Computed values

We ran r2SCAN+rVV10 on a C atom (bonded to 2 H, O and C) of intact adsorbed EtOH on a-Ta<sub>2</sub>O<sub>5</sub> with OH coverage of 4.7 nm⁻² (adsorbate coverage of 0.79 per nm²) (remark: one small patch, and a learned potential made the glass; the surface is metastable, as it has a lower form) and found that its C-H bond distance is 1.09 Å, its C-O bond distance is 1.46 Å, its C–C bond length is 1.51 Å and its vertical offset Δz from the highest non-H atom of the pre-adsorption surface is -0.2 Å.
When the reaction Co(CH3N(CH3)CH2CHN(CH3)CH3)Cl2* → CoCl2* + CH3N(CH3)CH2CHN(CH3)CH3* on Co/Si-terminated CoSi2(110) is calculated with RPBE//rev-vdW-DF2 (remark: this method puts whole depositions too far uphill), the ΔE<sub>r</sub> (each adsorbed species calculated separately) is -0.96 eV.
We ran HSE06+D3(BJ)//r2SCAN+rVV10 on W_2 cluster on Ge(100)-(2×1) with H on both dimer atoms, one apiece (minimum-energy geometry found, adsorbate–surface reaction allowed) (remark: the same calculation in r2SCAN+rVV10 missed its lab check; an atom lies within the surface; includes the cost of raising sunken adatoms to the surface; it reacts with the surface, and a lower structure may well be missing) and found that its energy gain per atom on clustering of isolated adatoms (positive if clustering is favourable) is 0.27 eV.
We ran HSE06 on r2SCAN+rVV10 geometries on a freestanding HfO<sub>2</sub> membrane with (100) faces and 6 cation layers, derived from the antipolar orthorhombic Pbca polymorph (each surface loses 1 O per 26 Å² cell and gains 2 F per O lost, hkl referred to a 10.0 × 5.2 × 5.0 Å cell) (remark: not checked against measurements; the bare film is only metastable) and found that its formation energy of the F-substituted slab from the clean slab and HF with loss of H<sub>2</sub>O, per O replaced by 2 F (negative if favourable) is -2.506 eV and its Δ(E<sub>vac</sub> − E<sub>VBM</sub>) relative to the bare film (bulk VBM, mean of the two faces) is 1.33 eV.